Sc3Pd12Sn (P4/mmm) by r2SCAN → a 3.988 Å, c-axis lattice parameter 15.87 Å
In2Ga3As4Sb (I-4m2) by r2SCAN → a 4.190 Å, c-axis lattice parameter 29.80 Å
CaZn3Ga (I4mm), In substituting for Ga, 1 in 5 by r2SCAN → a 4.217 Å, c-axis lattice parameter 10.72 Å, average distance from the dopant site to its 5 nearest neighbors 2.685 Å, ΔV/V (per-atom volumes) 2.218 %
MnFe4Pt4Ni (P4mm), Au_Pt center (site 3 of 4), Au doping level: 25% by r2SCAN (remark: not the ground state) → a 2.746 Å, c-axis lattice parameter 18.35 Å, average distance from the dopant site to its 12 nearest neighbors 2.773 Å, ΔV/V (per-atom volumes) 1.788 %
PtCuTe4 (P2/m), Ag_Cu center, substituted fraction x = 1/8 by r2SCAN → a 5.306 Å, b-axis length 4.006 Å, c-axis lattice parameter 7.176 Å, average distance from the dopant site to its 6 nearest neighbors 2.871 Å, ΔV/V (per-atom volumes) 0.795 %
Ga6PAs5 (C2) by HSE06 → a 12.62 Å, b-axis length 5.641 Å, c-axis lattice parameter 7.990 Å, volumetric mass density 5.070 g/cm^3, mean NN distance 2.423 Å, β (conventional cell) 108.4 degrees
La2Y3ScTe6 (P-1) by r2SCAN → a 4.384 Å, b-axis length 8.873 Å, c-axis lattice parameter 9.864 Å
VW2GeSi5 (I4mm) by r2SCAN → a 3.201 Å, c-axis lattice parameter 23.59 Å
Ag2In2STe3 (C2), P_S center, substituted fraction x = 1/4 by r2SCAN → a 13.96 Å, b-axis length 6.349 Å, c-axis lattice parameter 6.295 Å, average distance from the dopant site to its 4 nearest neighbors 2.469 Å, ΔV/V (per-atom volumes) -0.301 %
PtTe (R-3m), Ge substituting for Pt, 1 in 14 by r²SCAN+rVV10 → a 3.975 Å, c-axis lattice parameter 20.13 Å, average distance from the dopant site to its 6 nearest neighbors 2.713 Å, ΔV/V (per-atom volumes) 0.090 %
Cs2PtH4 (P4_2/mnm) by HSE06 → a 6.203 Å, c-axis lattice parameter 8.887 Å, volumetric mass density 4.515 g/cm^3, mean NN distance 2.081 Å, shortest interatomic contact 1.651 Å
zinc-blende beryllium selenide (F-43m), I_Se center, substituted fraction x = 1/27 by r2SCAN → a 5.182 Å, average distance from the dopant site to its 4 nearest neighbors 2.520 Å, ΔV/V (per-atom volumes) 1.095 %
Ti2Ru (P4/mmm) by r2SCAN → a 3.070 Å, c-axis lattice parameter 9.756 Å
Ge3Si (Pmmn) by r2SCAN → a 3.970 Å, b-axis length 7.939 Å, c-axis lattice parameter 5.595 Å
CsRbTe (P4/nmm), Sb_Te center, substituted fraction x = 1/8 by r2SCAN (remark: doubtful: the run may have ended in a false, metastable or unconverged electronic or spin state) → a 6.193 Å, c-axis lattice parameter 8.823 Å, average distance from the dopant site to its 8 nearest neighbors 3.847 Å
Gd2Zn6Ge3 (P-62m), Li_Zn center (8-fold site), Li doping level: 16.7% by PBEsol → a 7.447 Å, c-axis lattice parameter 4.013 Å, average distance from the dopant site to its 8 nearest neighbors 2.589 Å, ΔV/V (per-atom volumes) -0.423 %